First-principles data

Q: What does mBEEF give for BaTiRuAs2 [I-4m2]?
A: The average DOS within approximately ±0.2 eV of the Fermi level is 0.491 states/eV per atom.

Q: What does rVV10 give for Ge2TiNbO6 [R3]?
A: The average DOS within approximately ±0.2 eV of the Fermi level is 0.507 states/eV per atom.

Q: What does HSE06 give for Sc3ZnAl2 [P4/mmm, tetragonal]?
A: The average DOS within approximately ±0.2 eV of the Fermi level is 0.397 states/eV per atom.

Task: estimate the revTPSS result for VW [P4/nmm, tetragonal].
Answer: average DOS within approximately ±0.2 eV of the Fermi level 0.856 states/eV per atom and Fermi-surface average of v_F 5.093 10⁵ m/s

Task: estimate the r2SCAN result for Pt3Zn2Sb [P-3m1, trigonal].
Answer: average DOS within approximately ±0.2 eV of the Fermi level 0.290 states/eV per atom, free-carrier plasma energy averaged over all directions 5.791 eV, in-plane Drude plasma frequency 5.886 eV, Drude plasma energy ħω_p along the c axis 5.597 eV, directionally averaged resistivity–mean free path product 13.06 10⁻¹⁶ Ω m² and (ρλ)_ab 12.68 10⁻¹⁶ Ω m²

Task: estimate the r2SCAN result for CaRhNiSi2 [I-4m2, tetragonal] (uniaxial strain ε = +1.2% along [110]).
Answer: average DOS within approximately ±0.2 eV of the Fermi level 0.556 states/eV per atom, E(ε) − E(0) 0.975 meV per atom and uniaxial normal stress (compression negative) 1.645 GPa

Task: estimate the r2SCAN result for AuSnSb2 [Cmmm, orthorhombic] (under 2 GPa) (remark: doubtful).
Answer: average DOS within approximately ±0.2 eV of the Fermi level 0.418 states/eV per atom

Q: What does r2SCAN+rVV10 give for Zr3Ti3Te4 [Amm2] (remark: doubtful)?
A: The average DOS within approximately ±0.2 eV of the Fermi level is 0.457 states/eV per atom.

Q: What does OFR2 give for SbRh3 [Pm-3m, cubic] (biaxial ε_∥ = -1.2%, (001) plane)?
A: The average DOS within approximately ±0.2 eV of the Fermi level is 0.532 states/eV per atom, the Fermi-surface average of v_F is 3.405 10⁵ m/s, the E(ε) − E(0) is 5.184 meV per atom and the ⟨σ_∥⟩ (tension positive) is -4.489 GPa.

Q: What does LDA give for ScHfTi2N4 [P2/m, monoclinic]?
A: The average DOS within approximately ±0.2 eV of the Fermi level is 0.363 states/eV per atom.

Task: estimate the r2SCAN+SOC result for Ti3TaAl2N2 [P3m1].
Answer: average DOS within approximately ±0.2 eV of the Fermi level 0.408 states/eV per atom

Q: What does HSEsol give for Nb3V2Cr [Cmmm, orthorhombic]?
A: The average DOS within approximately ±0.2 eV of the Fermi level is 0.864 states/eV per atom.

Q: What does HSE06 give for GaAs [I4mm, tetragonal]?
A: The average DOS within approximately ±0.2 eV of the Fermi level is 0.335 states/eV per atom and the Fermi-surface average of v_F is 9.541 10⁵ m/s.

Task: estimate the MS-PBEl result for CaMgIn [P4/nmm, tetragonal].
Answer: average DOS within approximately ±0.2 eV of the Fermi level 0.471 states/eV per atom

Q: What does HSE12s give for Cu2HfAs2 [P-3m1, trigonal]?
A: The average DOS within approximately ±0.2 eV of the Fermi level is 0.096 states/eV per atom.

Task: estimate the optB88-vdW result for Ti3Te2 [I4/mmm, tetragonal].
Answer: average DOS within approximately ±0.2 eV of the Fermi level 0.830 states/eV per atom

Task: estimate the MS-PBEl result for GdSnO [P4/nmm].
Answer: average DOS within approximately ±0.2 eV of the Fermi level 0.204 states/eV per atom, degree of spin polarisation around E_F 3.49 % and largest atomic spin magnetic moment 6.818 μB

Q: What does r2SCAN give for Cu2Pt3 [P-3m1] (on the lattice of Cu2Al3)?
A: The average DOS within approximately ±0.2 eV of the Fermi level is 1.234 states/eV per atom.

Task: estimate the rev-vdW-DF2 result for BaIrRhO6 [P312] (+1% uniaxial strain along [0001], other dimensions held).
Answer: average DOS within approximately ±0.2 eV of the Fermi level 0.665 states/eV per atom

Q: What does r2SCAN give for YZrPt [P4/nmm]?
A: The average DOS within approximately ±0.2 eV of the Fermi level is 0.894 states/eV per atom, the free-carrier plasma energy averaged over all directions is 3.518 eV, the in-plane Drude plasma frequency is 3.710 eV, the Drude plasma energy ħω_p along the c axis is 3.098 eV, the directionally averaged resistivity–mean free path product is 14.48 10⁻¹⁶ Ω m² and the (ρλ)_ab is 13.60 10⁻¹⁶ Ω m².

Task: estimate the revTPSS result for V4Pd [I4/mmm].
Answer: average DOS within approximately ±0.2 eV of the Fermi level 1.234 states/eV per atom

Task: estimate the LDA result for SrLaPt2P2 [P-3m1, trigonal].
Answer: average DOS within approximately ±0.2 eV of the Fermi level 0.223 states/eV per atom

Task: estimate the r2SCAN result for Ta3NbC2N2 [Pmm2].
Answer: average DOS within approximately ±0.2 eV of the Fermi level 0.497 states/eV per atom

Task: estimate the r2SCAN+SOC result for SnGeSi [P-3m1, trigonal].
Answer: average DOS within approximately ±0.2 eV of the Fermi level 0.021 states/eV per atom

Task: estimate the PBEsol result for MgCuAl [Imma, orthorhombic].
Answer: average DOS within approximately ±0.2 eV of the Fermi level 0.239 states/eV per atom, arithmetic mean of the Voigt and Reuss shear moduli 57.32 GPa, VRH-averaged elastic modulus E 141.6 GPa, ν (Hill average) 0.235, polycrystalline longitudinal sound velocity 6.351 km/s and polycrystalline shear wave velocity 3.737 km/s

Q: What does PBEsol+SOC give for HfScCu [I4mm, tetragonal] (in the unit cell of HfTiCu)?
A: The average DOS within approximately ±0.2 eV of the Fermi level is 1.259 states/eV per atom and the Fermi-surface average of v_F is 2.243 10⁵ m/s.

Task: estimate the LDA result for Zr2P2O [C2/m, monoclinic] ((100) in-plane biaxial strain of -3%, no out-of-plane cell relaxation) (remark: doubtful: the result may owe much to the strain of another method's geometry).
Answer: average DOS within approximately ±0.2 eV of the Fermi level 0.164 states/eV per atom

Task: estimate the LDA result for HfMoSi2C4 [P3m1, trigonal].
Answer: average DOS within approximately ±0.2 eV of the Fermi level 0.378 states/eV per atom

Q: What does WC give for MgY2Al7 [P-4m2, tetragonal] (remark: doubtful)?
A: The average DOS within approximately ±0.2 eV of the Fermi level is 0.424 states/eV per atom.

Task: estimate the SOGGA result for In2Se [R-3m, rhombohedral] (in the unit cell of In2S).
Answer: average DOS within approximately ±0.2 eV of the Fermi level 0.358 states/eV per atom

Task: estimate the rSCAN result for Li2Hg2PSb [R3m] (-0.5% uniaxial strain along [1-100]).
Answer: average DOS within approximately ±0.2 eV of the Fermi level 0.065 states/eV per atom

Task: estimate the vdW-DF-C09 result for WCu4 [I4/m, tetragonal].
Answer: average DOS within approximately ±0.2 eV of the Fermi level 0.703 states/eV per atom